formula; symmetry; method; volume [Å³/atom]
rhombohedral TiBiLa2O6; R3; CHGNet 0.3.0 (machine-learned potential); 16.0
monoclinic In2Ga8As5Sb5; Cm; PET-OMat-S (machine-learned potential); 28.0